{"compound": "Hf4SbTe", "space_group": "P4/nmm", "method": "r²SCAN", "cell volume per atom [Å³/atom]": 21.9}